monoclinic SrCaAu3Ag intermetallic (space group #5) / PBEsol (remark: doubtful: the cell and its end members may not have kept one structure) / ΔE_mix vs. Fmmm Sr2Au3Ag and Fmmm Ca2Au3Ag: 4.041 meV atom⁻¹